Simulation summary

Crystal, Space group, Case, Method, Result
NiRh2AlC, "P4/mmm, #123", -, DFT-PBEsol, minimum optical phonon frequency ω_min at the Γ point (imaginary modes negative) 73.41 cm^-1
Sn3Ge3Si2, "P3m1, #156", -, DFT (LDA), minimum optical phonon frequency ω_min at the Γ point (imaginary modes negative) 40.28 cm^-1
Ti4C2SiSn, "P-6m2, #187", -, PET-OMAD-S (machine-learned potential), minimum optical phonon frequency ω_min at the Γ point (imaginary modes negative) 87.39 cm^-1
Mg2LaCdP3, P63/mmc, -, DFT-HSE06, minimum optical phonon frequency ω_min at the Γ point (imaginary modes negative) 15.66 cm^-1
Ga2Ir2YMg, "P-3m1, #164", "+2% equibiaxial strain in (0001), other strain components zero", DFT-HSE06, minimum optical phonon frequency ω_min at the Γ point (imaginary modes negative) 71.29 cm^-1
CsLaSe2, P-3m1, -, DFT-PBEsol, "minimum optical phonon frequency ω_min at the Γ point (imaginary modes negative) 40.00 cm^-1; average electronic part of the relative permittivity 5.443; lattice thermal conductivity at 300 K, averaged over x, y and z 1.607 W m-1 K-1; phonon thermal conductivity κph in the plane normal to c at 300 K 1.916 W m-1 K-1; lattice thermal conductivity in the c direction at 300 K 0.990 W m-1 K-1; mean κ_lat of the monoisotopic crystal at T = 300 K 1.614 W m-1 K-1"
BiSAt, P21/m, +3% uniaxial strain along [100], r2SCAN+D3(BJ), minimum optical phonon frequency ω_min at the Γ point (imaginary modes negative) 37.15 cm^-1
Y3Ru2In, P4/mmm, +1% biaxial strain in the (110) plane, SevenNet-l3i5 (machine-learned potential), minimum optical phonon frequency ω_min at the Γ point (imaginary modes negative) 44.49 cm^-1
LaNiO3, Imma, +2.25% shear strain between [010] and [001], PET-MAD-S 1.6 (machine-learned potential), minimum optical phonon frequency ω_min at the Γ point (imaginary modes negative) 61.53 cm^-1
AgRbI2O6, "Pm, #6", -, DFT-PBEsol, minimum optical phonon frequency ω_min at the Γ point (imaginary modes negative) -48.85 cm^-1; average electronic part of the relative permittivity 4.314; orientationally averaged refractive index in the long-wavelength limit 2.077
ScHg2CuSe4, "I-4, #82", -, DFT-r2SCAN, minimum optical phonon frequency ω_min at the Γ point (imaginary modes negative) 27.39 cm^-1
Ir7Ti, "Fm-3m, #225", "+2% equibiaxial strain in (001), other strain components zero", DFT-r2SCAN, minimum optical phonon frequency ω_min at the Γ point (imaginary modes negative) 92.77 cm^-1
AuS2Cl, "C2221, #20", -, r2SCAN+D4, minimum optical phonon frequency ω_min at the Γ point (imaginary modes negative) 46.90 cm^-1
NaGeCl3, R3c, "+2.25% biaxial strain in the (0001) plane, other dimensions held", r2SCAN+D3(BJ)-ATM, minimum optical phonon frequency ω_min at the Γ point (imaginary modes negative) 38.84 cm^-1; average electronic part of the relative permittivity 2.707; orientationally averaged refractive index in the long-wavelength limit 1.645; birefringence Δn (ne − no) -0.035
BaCd2F6, Immm, -, PET-MAD-S 1.6 (machine-learned potential), minimum optical phonon frequency ω_min at the Γ point (imaginary modes negative) 77.41 cm^-1
Hf3SrBaS8, "Cm, #8", -, DFT-PBEsol, minimum optical phonon frequency ω_min at the Γ point (imaginary modes negative) 56.74 cm^-1
NbTaHf, "I4mm, #107", -, PET-OMat-S (machine-learned potential), minimum optical phonon frequency ω_min at the Γ point (imaginary modes negative) 105.6 cm^-1
Na4KBr5, "R-3m, #166", cell parameters taken from KNa4Cl5, DFT-HSE06, minimum optical phonon frequency ω_min at the Γ point (imaginary modes negative) 51.89 cm^-1
In2Al3As3P2, R3m, at 3 GPa, DFT-r2SCAN, minimum optical phonon frequency ω_min at the Γ point (imaginary modes negative) 41.77 cm^-1; average electronic part of the relative permittivity 8.598; orientationally averaged refractive index in the long-wavelength limit 2.932; birefringence Δn (ne − no) 0.037
Al2ScSi, "I4/mmm, #139", -, SevenNet-l3i5 (machine-learned potential), minimum optical phonon frequency ω_min at the Γ point (imaginary modes negative) -94.09 cm^-1
Ni8CrV, "P4/m, #83", -, DFT-r2SCAN, minimum optical phonon frequency ω_min at the Γ point (imaginary modes negative) 162.4 cm^-1
Li2CaTiO4, I-42m, -, MACE-MPA-0 (machine-learned potential), minimum optical phonon frequency ω_min at the Γ point (imaginary modes negative) 147.3 cm^-1
RuY, "P63/mmc, #194", -, optPBE-vdW, minimum optical phonon frequency ω_min at the Γ point (imaginary modes negative) 85.93 cm^-1
GaAl2Zr6C3, "C2/m, #12", -3% (001) biaxial strain, DFT-PBEsol, minimum optical phonon frequency ω_min at the Γ point (imaginary modes negative) 98.96 cm^-1